[PBE] tetragonal CsO2 in I4/mmm, (100) surface, 4.5 Å film: computed electronic band gap = 0.00 eV
[HSE06@PBE] GeSi2 in P-3m1: computed electronic band gap = 1.13 eV
[revPBE+D3(BJ)] CdO in Fm-3m, (001) surface, 20.9 Å film: computed electronic band gap = 0.00 eV; vs lab value: bulk CdO (Fm-3m): optical gap = 2.5 eV
[revTPSS] ZrO2 in P42/nmc: computed electronic band gap = 4.14 eV; vs lab value: band gap = 5.8 eV (tetragonal)